Simulation summary

According to optB88-vdW, Co4BC (Fdd2) (remark: doubtful: it includes the strain energy of another functional's geometry) has a mixing enthalpy with respect to Pnnm Co2C and Pnnm Co2B of 28.04 meV atom⁻¹.